Calculated properties

r2SCAN+rVV10 predicts that an AbC CbA-derived PtSSe/PtS2 bilayer with the upper PtSSe layer translated by 5/12 of the long diagonal, S-Pt-Se from the bottom (upper-case anion and lower-case cation sites, lettered from below, strained to a common lattice, AbC AcB located at 1/3) (remark: not checked against measurements) has a stacking energy with respect to AbC AcB of 14.35 meV per unit cell, a vertical distance between the nearest atomic planes of adjacent layers of 2.944 Å and a potential step ΔV (upper minus lower vacuum) of 772.5 mV.
HSE06-D3(BJ) on r2SCAN+rVV10 geometries predicts that PtSSe(Se-Pt-S)/SnS2 in AbC CbA stacking, PtSSe on top and its atoms listed from the bottom (stacking notation starts at the bottom, capitals mark anions, common in-plane lattice imposed on the layers) (remark: not checked against measurements; sensitive to the layer spacing, which this method didn't relax) has a stacking energy with respect to AbC AcB of 127.83 meV per unit cell.
r2SCAN+rVV10 gives an AbC CbA-derived SnSSe/HfSe2 bilayer with the upper SnSSe layer translated by 1/6 of the long diagonal, Se-Sn-S from the bottom (upper-case anion and lower-case cation sites, lettered from below, strained to a common lattice, AbC AcB located at 1/3) (remark: not checked against measurements) a stacking energy with respect to AbC AcB of 47.89 meV per unit cell, a vertical distance between the nearest atomic planes of adjacent layers of 3.520 Å and a potential step ΔV (upper minus lower vacuum) of -252.3 mV.
HSE06-D3(BJ) on r2SCAN+rVV10 geometries gives ZrSSe(S-Zr-Se)/ZrS2 in AbC CbA stacking, ZrSSe on top and its atoms listed from the bottom (stacking notation starts at the bottom, capitals mark anions, common in-plane lattice imposed on the layers) (remark: not checked against measurements; sensitive to the layer spacing, which this method didn't relax) a stacking energy with respect to AbC AcB of 99.41 meV per unit cell.
rev-vdW-DF2 predicts that a bilayer of HfSSe (S-Hf-Se from the bottom) on HfSe2 in AbC BaC stacking (sites lettered from the bottom, anions in capitals, strained to a common lattice) (remark: not checked against measurements; sensitive to the choice of valence shells) has a stacking energy with respect to AbC AcB of -1.33 meV per unit cell and a vertical distance between the nearest atomic planes of adjacent layers of 3.074 Å.
r2SCAN+rVV10 gives an AbC CbA-derived PtSSe/ZrS2 bilayer with the upper PtSSe layer translated by 7/12 of the long diagonal, Se-Pt-S from the bottom (upper-case anion and lower-case cation sites, lettered from below, strained to a common lattice, AbC AcB located at 1/3) (remark: not checked against measurements) a stacking energy with respect to AbC AcB of 21.87 meV per unit cell, a vertical distance between the nearest atomic planes of adjacent layers of 3.192 Å and a potential step ΔV (upper minus lower vacuum) of -751.3 mV.
optB86b-vdW gives monolayer MgCl2 on monolayer SnS2 in antiparallel AbC BaC stacking (stacking notation starts at the bottom, capitals mark anions, common in-plane lattice imposed on the layers) (remark: not checked against measurements) a stacking energy with respect to AbC AcB of 0.34 meV per unit cell, a vertical distance between the nearest atomic planes of adjacent layers of 3.095 Å, a potential step ΔV (upper minus lower vacuum) of 110.5 mV, an interlayer shear mode frequency in the rigid-layer approximation of 18.8 cm-1 and a layer-breathing mode (LBM) frequency for rigid layers of 38.2 cm-1.
rev-vdW-DF2 predicts that a bilayer of SnSSe (Se-Sn-S from the bottom) on SnSSe (S-Sn-Se from the bottom) midway between AbC AcB and AbC BaC stacking (atomic planes listed from the bottom, A/B/C for anions and a/b/c for cations) (remark: not checked against measurements; sensitive to the choice of valence shells) has a stacking energy with respect to AbC AcB of 21.42 meV per unit cell and a vertical distance between the nearest atomic planes of adjacent layers of 3.148 Å.
r2SCAN+rVV10 predicts that antiparallel bilayer CdCl2 with a top-layer shift of 5/12 of the cell's long diagonal relative to AbC CbA stacking (sites lettered from the bottom, anions in capitals, AbC AcB is at 1/3) (remark: not checked against measurements) has a stacking energy with respect to AbC AcB of 8.00 meV per unit cell, a vertical distance between the nearest atomic planes of adjacent layers of 3.053 Å and a potential step ΔV (upper minus lower vacuum) of -10.1 mV.
optB86b-vdW predicts that a 180°-rotated stack of monolayer CdCl2 on monolayer HfSe2 with AbC CbA registry (stacking notation starts at the bottom, capitals mark anions, common in-plane lattice imposed on the layers) (remark: not checked against measurements; sensitive to the choice of valence shells) has a stacking energy with respect to AbC AcB of 65.73 meV per unit cell and a vertical distance between the nearest atomic planes of adjacent layers of 3.631 Å.
HSE06-D3(BJ) on r2SCAN+rVV10 geometries predicts that SnSSe (Se/Sn/S, bottom to top) atop monolayer SnS2, AbC BaC stacking (stacking notation starts at the bottom, capitals mark anions, common in-plane lattice imposed on the layers) (remark: not checked against measurements; sensitive to the layer spacing, which this method didn't relax) has a stacking energy with respect to AbC AcB of 2.53 meV per unit cell.
r2SCAN+rVV10 predicts that a bilayer of ZrSSe (S-Zr-Se from the bottom) on HfSe2 in AbC CbA stacking (sites lettered from the bottom, anions in capitals, strained to a common lattice) (remark: not checked against measurements) has a stacking energy with respect to AbC AcB of 63.36 meV per unit cell, a vertical distance between the nearest atomic planes of adjacent layers of 3.645 Å and a potential step ΔV (upper minus lower vacuum) of -112.3 mV.
r2SCAN+rVV10 gives a bilayer of SnSSe (S-Sn-Se from the bottom) on SnSe2 with its upper layer shifted 5/6 of the cell's long diagonal from AbC CbA stacking (sites lettered from the bottom, anions in capitals, strained to a common lattice, AbC AcB is at 1/3) (remark: not checked against measurements) a stacking energy with respect to AbC AcB of 54.31 meV per unit cell, a vertical distance between the nearest atomic planes of adjacent layers of 3.526 Å and a potential step ΔV (upper minus lower vacuum) of 284.8 mV.